ordered ZnS0.5Se0.5 (space group I212121) was studied in GGA-PBEsol, where its energy relative to the P-4m2 order with 33% unlike pairs equals -1.470 meV/atom.